DFT results

| Formula | Space group | System | Functional | Remark | Result | lab value |
|---|---|---|---|---|---|---|
| BrI | F-43m | - | rev-vdW-DF2 | - | density ρ 3.465 g/cc; mean nearest-neighbour (NN) spacing 3.181 Å; minimum distance from I to any other atom 3.181 Å | BrI (orthorhombic, Cmc21): density = 4.416 g/cm³ (279 K) |
| InGa2AlSb4 | Fmm2 | - | DFT-r2SCAN | - | density ρ 5.224 g/cc; mean nearest-neighbour (NN) spacing 2.688 Å | - |
| A15 Nb3Pt | - | -2% (110) biaxial strain | DFT-r2SCAN | - | density ρ 11.62 g/cc; mean nearest-neighbour (NN) spacing 2.635 Å; shortest center-to-vertex distance in the Pt coordination polyhedron 2.846 Å; longest center-to-vertex distance in the Pt coordination polyhedron 2.923 Å; ε_zz (z normal to the (110) plane) 1.983 % | unstrained Nb3Pt (Pm-3n): density = 11.5 g/cm³ |
| MgHfPd2 | Cmmm | - | DFT-r2SCAN | - | density ρ 10.02 g/cc; mean nearest-neighbour (NN) spacing 2.795 Å; lattice parameter a 6.618 Å; b-axis lattice constant 13.17 Å; lattice parameter c 3.162 Å; average Hf-site bond length (14 nearest neighbors) 2.991 Å | - |
| ZrAg2Ga | Fm-3m | - | DFT-PBEsol | - | density ρ 8.959 g/cc; mean nearest-neighbour (NN) spacing 2.830 Å; lattice parameter a 6.537 Å; average Ag-site bond length (8 nearest neighbors) 2.830 Å | - |
| BiPTe2S4 | P1 | - | DFT-PBEsol | - | density ρ 4.743 g/cc; mean nearest-neighbour (NN) spacing 2.310 Å; lattice parameter a 4.256 Å; b-axis lattice constant 5.494 Å; lattice parameter c 9.585 Å; average Bi-site bond length (3 nearest neighbors) 2.719 Å | - |
| HfMo2VN4 | Cm | - | DFT-PBEsol | - | density ρ 9.978 g/cc; mean nearest-neighbour (NN) spacing 2.096 Å; lattice parameter a 20.35 Å; b-axis lattice constant 2.996 Å; lattice parameter c 5.227 Å; conventional unit cell angle β 94.53 deg | - |
| AlSc2CSn | P4/mmm | - | DFT-r2SCAN | - | density ρ 4.804 g/cc; mean nearest-neighbour (NN) spacing 2.339 Å; lattice parameter a 4.616 Å; lattice parameter c 4.017 Å; average Al-site bond length (2 nearest neighbors) 2.009 Å | - |
| Ag4NpO5 | I4/m | - | DFT-PBEsol | - | density ρ 8.797 g/cc; mean nearest-neighbour (NN) spacing 2.149 Å; lattice parameter a 8.324 Å; lattice parameter c 4.078 Å; average Ag-site bond length (6 nearest neighbors) 2.623 Å | - |
| In3Ga2Sb4As | I-4m2 | - | DFT-r2SCAN | - | density ρ 5.550 g/cc; mean nearest-neighbour (NN) spacing 2.691 Å; lattice parameter a 4.454 Å; lattice parameter c 31.55 Å; average Sb-site bond length (4 nearest neighbors) 2.744 Å | - |
| C2ZnN2Se2 | P21/c | - | r²SCAN+D3(BJ) | - | density ρ 3.397 g/cc; mean nearest-neighbour (NN) spacing 1.459 Å; lattice parameter a 5.482 Å; b-axis lattice constant 3.904 Å; lattice parameter c 12.60 Å; conventional unit cell angle β 92.89 deg | - |
| Yb3InC | Pm-3m | -1.5% uniaxial strain along [111] | DFT-r2SCAN | - | density ρ 8.755 g/cc; average Poisson strain 0.447 % | - |
| Ne | P63/mmc | - | HSE06+D3 | doubtful: two programs disagree under rVV10 | density ρ 1.827 g/cc; mean nearest-neighbour (NN) spacing 2.957 Å; lattice parameter a 2.963 Å; lattice parameter c 4.824 Å; average Ne-site bond length (12 nearest neighbors) 2.960 Å | Ne (fcc, Fm-3m): density = 1.51 g/cm³ |
| MnPd5 | Cmmm | - | DFT-PBEsol | - | density ρ 11.30 g/cc; mean nearest-neighbour (NN) spacing 2.707 Å; lattice parameter a 3.845 Å; b-axis lattice constant 11.60 Å; lattice parameter c 3.870 Å; average Pd-site bond length (12 nearest neighbors) 2.732 Å | - |
| CsRb3Gd4O8 | R-3m | - | DFT-PBEsol | - | density ρ 6.743 g/cc; mean nearest-neighbour (NN) spacing 2.485 Å; lattice parameter a 7.054 Å; lattice parameter c 19.65 Å; average O-site bond length (3 nearest neighbors) 2.338 Å | - |
| In2Au4SbBi | Cccm | - | DFT-PBEsol | - | density ρ 12.17 g/cc; mean nearest-neighbour (NN) spacing 2.808 Å; lattice parameter a 8.179 Å; b-axis lattice constant 11.36 Å; lattice parameter c 7.925 Å | - |
| Nb5Ir | C2/m | - | DFT-r2SCAN | - | density ρ 10.53 g/cc; mean nearest-neighbour (NN) spacing 2.794 Å; lattice parameter a 10.24 Å; b-axis lattice constant 3.308 Å; lattice parameter c 6.454 Å; conventional unit cell angle β 108.6 deg | - |
| Tl4CdHgS4 | P2/m | - | DFT-PBEsol | - | density ρ 7.865 g/cc; mean nearest-neighbour (NN) spacing 2.588 Å; lattice parameter a 5.970 Å; b-axis lattice constant 3.897 Å; lattice parameter c 11.42 Å; conventional unit cell angle β 91.02 deg | - |
| PbZnSe2 | I-42d | - | DFT-r2SCAN | - | density ρ 6.552 g/cc; mean nearest-neighbour (NN) spacing 2.592 Å; lattice parameter a 6.967 Å; lattice parameter c 8.991 Å; average Se-site bond length (2 nearest neighbors) 2.456 Å | - |
| CeNi | R-3m | - | DFT-PBEsol | - | density ρ 9.629 g/cc; mean nearest-neighbour (NN) spacing 2.866 Å; lattice parameter a 2.923 Å; lattice parameter c 13.90 Å; minimum distance from Ni to any other atom 2.866 Å | - |
| AlPSnS | P3m1 | - | HSE06+D3 | - | density ρ 3.501 g/cc; mean nearest-neighbour (NN) spacing 2.420 Å; lattice parameter a 3.763 Å; lattice parameter c 8.072 Å; average Sn-site bond length (4 nearest neighbors) 2.532 Å | - |
| GaBN2 | P-4m2 | - | DFT-r2SCAN | - | density ρ 5.348 g/cc; mean nearest-neighbour (NN) spacing 1.708 Å; lattice parameter a 2.824 Å; lattice parameter c 4.227 Å; average N-site bond length (4 nearest neighbors) 1.772 Å | - |
| Ca2TiBiO6 | R3 | - | DFT-r2SCAN | - | density ρ 5.437 g/cc; mean nearest-neighbour (NN) spacing 2.067 Å; lattice parameter a 5.656 Å; lattice parameter c 14.32 Å; average Ti-site bond length (6 nearest neighbors) 1.989 Å | - |
| Na2CdCl4 | C2/m | - | DFT-PBEsol | - | density ρ 3.047 g/cc; mean nearest-neighbour (NN) spacing 2.655 Å; lattice parameter a 13.03 Å; b-axis lattice constant 3.774 Å; lattice parameter c 7.959 Å; conventional unit cell angle β 123.3 deg | - |